Simulation summary

GaInO4Zn (space group P2/m), defect pair of a tin-for-gallium substitution and a missing zinc atom, Ga and Zn ordered in rows, charge 0, spin 1/2, about C1 symmetry, nucleus: O with 3 In at 2.20 to 2.22 Å, with the most spin / r2SCAN on HSE06 geometries (remark: this charge is never the stable one) / ¹⁷O quadrupole coupling constant: -10.0 MHz / atomic spin population (Voronoi partitioning): 0.667 electrons
rutile TiO2 (space group P42/mnm), vacancy of O, charge 0, spin 1, about C1 symmetry, nucleus: O with 3 Ti at 1.88 to 2.03 Å, 2.03 Å from the atom with the most spin / DD-PBE0 on HSE06 geometries (remark: the sign means little, as η is near 1) / ¹⁷O quadrupole coupling constant: -1.20 MHz